1. 4H-SiC (P63mc), Cd on C's site, site 2b at 1/3 2/3 0.44: r2SCAN with HSE06 band edges (remark: further charges may be stable) (+1/0) defect level below the bottom of the conduction band 1.16 eV, (0/-1) defect level above the top of the valence band 2.75 eV, (0/-1) defect level below the bottom of the conduction band 0.39 eV
2. hexagonal antiperovskite Ba3SbN, Tm replacing Ba: r2SCAN+rVV10 with HSE06 band edges (remark: 4f levels left out) (+1/0) defect level below the bottom of the conduction band 0.01 eV
3. m-ZrO2, interstitial B: HSE06 hybrid DFT (+3/+1) defect level below the bottom of the conduction band 1.25 eV
4. rock-salt SrO (Fm-3m), Y replacing Sr: r2SCAN with HSE06 band edges (+1/0) defect level below the bottom of the conduction band 0.02 eV